Simulation summary

crystal & space group & system & method & remark & result & observed \\
\hline
AuAlTi$_{2}$O$_{6}$ & P4/mmm & pressurized to 3 GPa & MACE-MPA-0 (machine-learned potential) & - & average volume per atom 10.9 Å³ per atom & - \\
NbMo3CN3 & P3m1 & +0.8% biaxial strain in the (0001) plane & SevenNet-0 (machine-learned potential) & - & average volume per atom 10.8 Å³ per atom & - \\
Ba$_{3}$Lu$_{2}$Se$_{6}$ & I4/mmm & - & r²SCAN & - & hole effective mass (harmonic mean over directions) 0.564 m0 & - \\
tetragonal scheelite BiVO$_{4}$ & - & (001) plane strained biaxially by +1.6%, remaining dimensions unchanged & r2SCAN+SOC & - & electron band mass 1.28 m0 & - \\
La$_{8}$As$_{4}$Sb$_{3}$P & I4/mmm & uniaxial [001] strain of +4.5% & WC & - & computed band-gap energy 0.00 eV & - \\
Co$_{2}$NiCuAl$_{4}$ & Amm2 & - & r²SCAN & - & average volume per atom 11.8 Å³ per atom & - \\
NbSn$_{3}$SSe$_{7}$ & P3m1 & - & SCAN+rVV10 & - & D(E) averaged from about 0.4 eV below to about 0.4 eV above E$_{F}$ 0.211 states/eV per atom & - \\
rock-salt InN & Fm$\bar{3}$m & biaxially strained by -0.8% in the (001) plane & GGA-PBEsol & doubtful: the gap is so narrow that the bands may be crossed or inverted & computed lowest direct band-gap energy E$_{dir}$ 0.871 eV & unstrained InN (P63mc): band gap 0.7 eV (300 K, direct) \\